Calculated properties

Pb2GaNbO6 in Amm2 was studied in PBEsol, where its hole effective mass (harmonic mean over directions) equals 0.533 m0.
ordered Sc0.4Ga0.2Al0.4N in R-3m, rhombohedral was studied in r2SCAN, where its hole effective mass (harmonic mean over directions) equals 0.607 m0.
Within PBEsol, monoclinic hafnium oxide (+0.75% (001) biaxial strain) (remark: doubtful) is found to have a hole effective mass (harmonic mean over directions) of 2.485 m0.
ordered Ge0.5Si0.5O2 in P21/c, monoclinic (+1.5% axial strain in the [001] direction) was studied in LDA, where its hole effective mass (harmonic mean over directions) equals 1.304 m0.
ordered SrZr0.5Ti0.5O3 in Amm2, orthorhombic was studied in PBE (remark: doubtful), where its hole effective mass (harmonic mean over directions) equals 1.430 m0.
Within mBJ, ScAl5N6 in C2/m, monoclinic (+2% axial strain in the [010] direction) is found to have a hole effective mass (harmonic mean over directions) of 0.624 m0.
Within PBE+D3(BJ), TiBiO3 in R-3, rhombohedral (remark: doubtful) is found to have a hole effective mass (harmonic mean over directions) of 1.915 m0.
Within LDA, a sheet of BiI3 is found to have a hole effective mass (harmonic mean over directions) of 1.431 m0.
ordered Cd0.5Zn0.5In2O4 in F-43m, cubic (+0.75% axial strain in the [001] direction) was studied in PBEsol (remark: doubtful), where its hole effective mass (harmonic mean over directions) equals 2.646 m0.
ordered Sn0.25Ge0.25Si0.5O2 in Cmm2, orthorhombic (+0.8% (100) biaxial strain) was studied in PBEsol+D3, where its hole effective mass (harmonic mean over directions) equals 1.425 m0.
InBN2 in R3m, rhombohedral (2.5 GPa) was studied in optB88-vdW, where its hole effective mass (harmonic mean over directions) equals 0.336 m0.
ordered MoSe0.75S1.25 in Cm, monoclinic (-3.6% (100) biaxial strain) was studied in PBE+D3(BJ), where its hole effective mass (harmonic mean over directions) equals 1.117 m0, its ΔE vs. the undeformed cell equals 41.45 meV/atom and its mean biaxial stress (tension positive) equals -10.55 GPa.
ordered W0.75Mo0.25Se2 in Imm2, orthorhombic (-1.5% axial strain in the [001] direction) was studied in GFN1-xTB (tight binding), where its hole effective mass (harmonic mean over directions) equals 1.256 m0.
GeSi3 in P3m1 was studied in GLLB-SC, where its hole effective mass (harmonic mean over directions) equals 0.226 m0.
bismuth niobate (BiNbO4) in Cmmm, orthorhombic was studied in PBE, where its hole effective mass (harmonic mean over directions) equals 0.382 m0.
Within LDA, cubic cesium germanium bromide is found to have a hole effective mass (harmonic mean over directions) of 0.056 m0.
Within PBEsol, AlB3As4 in P-43m, cubic (-3% (001) biaxial strain) is found to have a hole effective mass (harmonic mean over directions) of 0.234 m0, a ΔE vs. the undeformed cell of 21.76 meV/atom and a mean biaxial stress (tension positive) of -7.419 GPa.
YSc2In2N5 in Imm2, orthorhombic was studied in r2SCAN (remark: doubtful), where its hole effective mass (harmonic mean over directions) equals 0.439 m0.
InGaO3 in Cm, monoclinic (-3% (100) biaxial strain) was studied in PBE (remark: doubtful), where its hole effective mass (harmonic mean over directions) equals 2.323 m0.
Within LDA, NaLiTaVO6 in R3, rhombohedral (+2.4% (11-20) biaxial strain, out-of-plane dimension fixed) is found to have a hole effective mass (harmonic mean over directions) of 2.430 m0, a ΔE vs. the undeformed cell of 10.19 meV/atom and a mean biaxial stress (tension positive) of 6.674 GPa.
Within PBEsol, ZrSnGe2O8 in Cmmm, orthorhombic is found to have a hole effective mass (harmonic mean over directions) of 1.539 m0, a Voigt–Reuss–Hill shear modulus of 105.0 GPa, an isotropic Young's modulus in the Voigt–Reuss–Hill (VRH) scheme of 270.6 GPa, a Poisson's ratio νH in the Hill approximation of 0.289 and a longitudinal wave speed cL in a polycrystal of 7.621 km s⁻¹.
When unstrained ZnS (zincblende, F-43m) is measured, the hole mass is 0.59 m_e (300 K). zinc-blende ZnS (+2.4% (001) biaxial strain) was studied in LDA, where its hole effective mass (harmonic mean over directions) equals 0.340 m0 and its ΔE vs. the undeformed cell equals 6.209 meV/atom.
ordered Mg0.5Zn0.5SiO3 in R3, rhombohedral (+0.5% (10-10) biaxial strain) was studied in PBEsol (remark: doubtful), where its hole effective mass (harmonic mean over directions) equals 2.190 m0.
Within SCAN, ordered Sr0.5Ca0.5ZrO3 in P4/mmm, tetragonal (remark: doubtful) is found to have a hole effective mass (harmonic mean over directions) of 1.279 m0.